DFT (r2SCAN) run on (101)-oriented PtMg6 surface (Cmcm, #63) finished: electron work function = 3.54 eV